{"formula": "otherwise clean Ge(001)-2×1 at ε∥ = −3.0%", "case": "reaction BH2* → BH* + H* (decomposition of an adsorbed fragment; the group's H moves to a surface Ge atom that is two bonds from its site, and its B atom bonds to a surface Ge atom that is bonded to its site) at the two atoms of one dimer (Ge-BH2 and Ge-H), 2.41 nm² cell", "xc": "rev-vdW-DF2//r2SCAN+rVV10", "remark": "not checked against measurements; the surface rearranged as it relaxed", "reaction energy (to the product, at the best site found) [eV]": -0.04}
{"formula": "the reaction AlH(CH3)2* → Al(CH3)2* + H* on Al/Ir-terminated IrAl(110) precovered with 9.8 F per nm²", "case": "1.02 nm² cell", "xc": "RPBE//rev-vdW-DF2", "remark": "this method puts whole depositions too far uphill; the surface itself rearranges; the layer rearranges into a higher form than its reference, and a lower one may exist; an adsorbed state may be short-lived; it may split as it lands; the layer has a lower arrangement that the search missed; the search may have missed a lower arrangement of the layer; may include a further rebuilding of the surface", "reaction energy (each species adsorbed separately) [eV]": -0.39}
{"formula": "SiH2Cl2* → SiH2Cl* + Cl* on O-precovered, Si-terminated tetragonal WSi2(112) (12.9 O/nm²)", "case": "1.24 nm² cell", "xc": "optB88-vdW//rev-vdW-DF2", "remark": "not checked against measurements; the surface itself rearranges; may include a further rebuilding of the surface", "reaction energy (each species adsorbed separately) [eV]": -0.42}
{"formula": "rutile SnO2(110), hydroxylated with 4.7 terminal OH/nm² and 4.7 bridging OH/nm²", "case": "reaction O-H* + Sn(OMe)4 → O-Sn(OMe)3* + MeOH (first ligand exchange), 1.29 nm² cell", "xc": "ωB97M-V//r2SCAN+rVV10", "remark": "not checked against measurements; sensitive to the slab's thickness", "reaction energy (from the separated reactants to the separated products, at the best site found) [eV]": -1.20}
{"formula": "the reaction Mo(NH2)(PF3)5* → Mo(PF3)5* + NH2* on Mo/N-terminated β-Mo2N(001)", "xc": "r2SCAN+rVV10//rev-vdW-DF2", "remark": "this method puts whole depositions too far uphill", "reaction energy (each species adsorbed separately) [eV]": -1.66}
{"formula": "decomposition of adsorbed Mo(C6H6)2 to adsorbed Mo(C6H6) and adsorbed C6H6 on the Mo(321) surface", "xc": "RPBE//rev-vdW-DF2", "remark": "this method puts whole depositions too far uphill; an adsorbate's ring lies on the surface, and has nearly left its metal", "reaction energy (each species adsorbed separately) [eV]": -0.66}
{"formula": "(2×1)-reconstructed Si0.5Ge0.5(100) surface with each dimer atom terminated by one hydrogen atom", "case": "etch step (*GeH)(*Si)2SiH + H(g) → (*GeH)(*Si)SiH2 + *Si• (H• breaking the Si-Si back bond), at a site with one Si that starts bonded to H at 1.49, Si at 2.35, Si at 2.36 and Ge at 2.46 Å, whose 2.36 Å bond breaks, 1.22 nm² cell", "xc": "HSE06-D3(BJ)//r2SCAN+rVV10 with a ωB97M-V cluster correction", "remark": "not checked against measurements; one random arrangement of the alloy", "reaction energy (from the separated reactants to the product) [eV]": -1.01}
{"formula": "low-k organosilicate glass (SiCOH) with a 1:1 CH3:Si ratio (Si22C22O33H66 supercell)", "case": "reaction Si-CH3 + CH3OH → Si-OCH3 + CH4 of one molecule with one Si-CH3 bond, at one 1.84 Å bond picked as typical, with the attacked Si bonded to 3 O and 1 C, and the leaving C to 3 H and 1 Si at angles of 110°, 111° and 112° to the bond", "xc": "rev-vdW-DF2 on r2SCAN+rVV10 geometries", "remark": "the same calculation in r2SCAN+rVV10 missed its lab check on reaction energies; the glass is a bond-switching model", "reaction energy (from the free gas and the empty glass, with the by-product removed to the gas, negative if favourable) [eV]": -1.10}
{"formula": "SiI3N(CH3)2(ads) → N(CH3)2(ads) + SiI3(ads) on hexagonal MoSi2(10-11) (Si termination)", "xc": "r2SCAN+rVV10//rev-vdW-DF2", "remark": "not checked against measurements; the surface itself rearranges; an adsorbate has partly split", "reaction energy (each species adsorbed separately) [eV]": -1.39}
{"formula": "Ni(TMEDA)Cl2* + AlH2* → Ni(TMEDA)Cl* + AlH2Cl* on Al-terminated NiAl(100)", "case": "tmeda: tetramethylethylenediamine", "xc": "optB88-vdW//rev-vdW-DF2", "remark": "this method puts whole depositions too far uphill", "reaction energy (each species adsorbed separately) [eV]": -0.11}
{"formula": "bare Cu(111)", "case": "reaction Cl* + SiH3* → SiH3Cl (ligand's removal by a reducing agent's fragment; following SiH3Cl → SiH3* + Cl*; the grafted Si is bonded to three Cu of the surface), 0.88 nm² cell", "xc": "r2SCAN+rVV10", "remark": "not checked against measurements", "reaction energy (to the separated products) [eV]": 1.35, "reaction energy (to the adsorbed products, before desorption) [eV]": 0.62, "desorption energy of the gaseous product [eV]": 0.73}
{"formula": "reaction Cu(hfac)* + H* → Cu* + Hhfac* on Al/Cu-terminated θ-CuAl2(101)", "case": "Hhfac: hexafluoroacetylacetone (enol), hfac: hexafluoroacetylacetonate", "xc": "rev-vdW-DF2", "remark": "this method puts whole depositions too far uphill", "reaction energy (each species adsorbed separately) [eV]": 0.51}
{"formula": "hydrogenated amorphous SiC with 42 atomic percent hydrogen (simulated as Si40C44H60)", "case": "reaction Si-CH3 + HBr → Si-Br + CH4 of one molecule with one Si-CH3 bond, at one 1.89 Å bond picked as typical, with the attacked Si bonded to 3 C and 1 Si, and the leaving C to 3 H and 1 Si at angles of 107°, 107° and 119° to the bond", "xc": "r2SCAN+rVV10", "remark": "this method missed its lab check on reaction energies; the glass is a bond-switching model", "reaction energy (from the free gas and the empty glass, with the by-product removed to the gas, negative if favourable) [eV]": -1.22}
{"formula": "otherwise clean InN(11-20)", "case": "reaction Cl* + H* → HCl(g) (recombinative desorption) at two bonded surface atoms (In-Cl and N-H), 1.40 nm² cell", "xc": "HSE06-D3(BJ)//r2SCAN+rVV10", "remark": "not checked against measurements", "reaction energy (to the separated products) [eV]": 2.79}
{"formula": "decomposition of surface-bound CH3CH2CH2CH3 to surface-bound CH3CH2CH2CH2 and hydrogen adatom on Ir(100)", "xc": "RPBE//rev-vdW-DF2", "remark": "not checked against measurements", "reaction energy (each species adsorbed separately) [eV]": -0.07}
{"formula": "decomposition of surface-bound COH to surface-bound CO and hydrogen adatom on Rh(100)", "xc": "optB88-vdW//rev-vdW-DF2", "remark": "not checked against measurements", "reaction energy (each species adsorbed separately) [eV]": -0.73}
{"formula": "reaction Ta(NH2)Cp2* + H* → Ta(NH2)(Cp)* + CpH* on N-terminated ε-TaN(10-11)", "xc": "r2SCAN+rVV10//rev-vdW-DF2", "remark": "this method puts whole depositions too far uphill", "reaction energy (each species adsorbed separately) [eV]": -0.49}
{"formula": "dissociation of adsorbed SiH3Cl into adsorbed SiH3 and adsorbed Cl on Ni-terminated δ-Ni2Si(100), axes ordered b < a < c, at a CO precoverage of 5.7 nm⁻²", "case": "1.05 nm² cell", "xc": "r2SCAN+rVV10//rev-vdW-DF2", "remark": "not checked against measurements; the layer rearranges into a higher form than its reference, and a lower one may exist; it may split as it lands", "reaction energy (each species adsorbed separately) [eV]": 0.01}
{"formula": "decomposition of surface-bound CH3F to surface-bound CH3 and fluorine adatom on Pt(111)", "xc": "optB88-vdW//rev-vdW-DF2", "remark": "not checked against measurements", "reaction energy (each species adsorbed separately) [eV]": 0.08}
{"formula": "otherwise adsorbate-free Ge(111)-2×2 with adatoms", "case": "reaction Cl* + H* → HCl(g) (recombinative desorption) at an adatom and the nearest rest atom (Ge-Cl and Sn-H), 1.66 nm² cell", "xc": "rev-vdW-DF2//r2SCAN+rVV10", "remark": "not checked against measurements", "reaction energy (to the separated products) [eV]": 0.73, "reaction energy (to the adsorbed products, before desorption) [eV]": 0.53, "desorption energy of the gaseous product [eV]": 0.20}
{"formula": "reaction Al(Me-amd)(CH3)* → Al(Me-amd)* + CH3* on Al-terminated Ni2Al3(10-11)", "case": "Me-amd: N,N'-dimethylacetamidinate", "xc": "r2SCAN+rVV10//rev-vdW-DF2", "remark": "this method puts whole depositions too far uphill", "reaction energy (each species adsorbed separately) [eV]": 0.27}
{"formula": "the reaction CH3CH2C* → CH3CHC* + H* on Si/Ti-terminated C54-TiSi2(131) (axes a < b < c)", "xc": "rev-vdW-DF2", "remark": "not checked against measurements", "reaction energy (each species adsorbed separately) [eV]": 0.19}
{"formula": "CH2C(C)NCCHN(ads) → CHC(C)NCCHN(ads) + H(ads) on CoSi2(110) with mixed Co/Si termination", "xc": "optB88-vdW//rev-vdW-DF2", "remark": "not checked against measurements", "reaction energy (each species adsorbed separately) [eV]": 0.23}
{"formula": "C–SiH bond scission in cyclo[C(CH3)(SiH)CHCHCHCH]* giving (MeCp)* + SiH* on Si-terminated ZrSi2(021) (lattice axes c < a < b)", "xc": "rev-vdW-DF2", "remark": "not checked against measurements", "reaction energy (each species adsorbed separately) [eV]": -0.63}